Task: estimate the G0W0@r²SCAN (with r²SCAN's spin-orbit coupling added) result for La2Ti2O7 pyrochlore.
Answer: computed direct bandgap E_g,dir (G0W0 with SOC) 4.67 eV and computed G0W0+SOC direct–fundamental gap difference 0.00 eV

Task: estimate the derived from r²SCAN and from the RPA on formation and cohesion (on r²SCAN's orbitals) result for Sr2Bi [I4/mmm, tetragonal].
Answer: formation energy difference (RPA − DFT) 0.031 eV atom⁻¹

Task: estimate the r²SCAN+rVV10 result for BiSbTe3 [R3m].
Answer: total magnetic moment per atom 0.00 μ_B/atom

Q: What does r2SCAN give for α-ZnP2?
A: The density is 3.59 g cm⁻³, the formation energy with respect to competing phases is -122 meV/atom and the cohesion energy is 3.08 eV atom⁻¹.
When it is measured, the density is 3.51 g/cm³ (tetragonal).

Q: What does r2SCAN give for rock-salt ZrC [Fm-3m, cubic]?
A: The density is 6.55 g cm⁻³, the formation energy with respect to competing phases is -64 meV/atom, the cohesion energy is 7.65 eV atom⁻¹ and the density of states at the Fermi energy is 0.13 per eV per atom.
Experiment gives it a density of 6.46 g/cm³ (B1, directly measured density) and a cohesive energy of 1530 kJ/mol (B1).

Task: estimate the r²SCAN+U result for LuWO4 [P-1, triclinic].
Answer: modulus of elasticity in shear 67 GPa and E-modulus 177 GPa

Task: estimate the r2SCAN result for ullmannite-type IrSbSe [P2_13, cubic].
Answer: modulus of elasticity in shear 90 GPa and E-modulus 223 GPa

Task: estimate the the relaxation of a second structure type (r²SCAN) result for RbIrS2 [R-3m, rhombohedral].
Answer: DFT band gap change on transformation to the chalcopyrite structure -1.49 eV and volume change on transformation to the chalcopyrite structure 17.4 %

Task: estimate the r2SCAN result for LiAgAl2Se4 [I-4, tetragonal].
Answer: density 4.21 g cm⁻³, formation energy with respect to competing phases -2 meV/atom and cohesion energy 3.72 eV atom⁻¹

Task: estimate the r2SCAN result for Magnéli phase V5O9.
Answer: maximum local magnetic moment 1.29 μ_B, spontaneous magnetization 0.584 T and energetic preference for ferromagnetism over the lowest-lying alternative ordering 18 meV per magnetic atom

Task: estimate the r²SCAN+rVV10 result for the (0001) surface of Li5Zr3Se8 [R-3m].
Answer: surface energy per unit area 0.51 J/m^2

Task: estimate the HSE06 result for ZnBe2Te3 [Cc].
Answer: computed smallest direct band-gap energy E_g,dir 3.14 eV